Simulation summary

individual Co adatom at the Rh(111) B-step with triangular microfacets by transition-state theory on r²SCAN+rVV10 with PBEsol's prefactor (remark: this method missed its lab check on barriers; the slab's magnetism may be an artefact; only a scale, as the barrier is under 3 kT) -> hop frequency per pathway on the terrace at 400 °C 1.6e+11 s⁻¹
single Ru adatom at a B step (with a triangular microfacet) of fcc Co(111) by transition-state theory on RPBE (remark: the same calculation in r2SCAN+rVV10 missed its lab check on barriers; only a scale, as the barrier is under 3 kT) -> hop frequency per pathway on the terrace at 250 °C 2e+11 s⁻¹, hop frequency per pathway on the terrace at 400 °C 3.4e+11 s⁻¹